According to BLYP, In2SnSiO6 (P31m) has an energy of mixing from InSiO3 and InSnO3 in the P-31m structure of -21.94 meV/atom.